Computed values

Zn$_{6}$Te$_{5}$Se (Cm, no. 8) by HSE06 => formation enthalpy -0.65 eV/atom
cubic TiC by r2SCAN+rVV10 => calculated bandgap 0.00 eV
BaO$_{3}$ (Aea2, no. 41), at 10 GPa by HSE06 => calculated lowest direct band-gap energy E$_{dir}$ 5.096 eV
V2SiGe (P21) by r2SCAN => formation enthalpy -0.35 eV/atom